DFT results

Crystal	Space group	Functional	Density of states at the Fermi energy [per eV per atom]
Rh$_5$ScCa$_2$Si$_2$	No. 127	r²SCAN	0.34
Ni$_8$Co	No. 139	r²SCAN	0.82
CmSbSe	No. 129	r2SCAN+rVV10	0.015
Pd2CuAu	P4/mmm	r²SCAN	0.57
Zn$_5$Au$_4$Y$_2$	No. 69	r²SCAN	0.27
Pd$_2$SrGe$_2$	No. 129	r²SCAN	0.46
Ni6RuGa	Fmmm	r²SCAN	0.88
V$_4$SiTe$_8$	No. 216	r2SCAN+rVV10	0.91